Calculations on dinickel germanide (space group P4/nmm) with r2SCAN yield a bulk elastic modulus of 180 GPa.

With r2SCAN+rVV10, we obtain for Nb3TeICl6 (space group P3m1) a bulk elastic modulus of 24 GPa.

Calculations on Y3Ir2PtIn3 (space group P-62m) with r2SCAN yield a bulk elastic modulus of 117 GPa.

With r2SCAN, we obtain for HfTi2AlC (space group P4/mmm) a bulk elastic modulus of 159 GPa.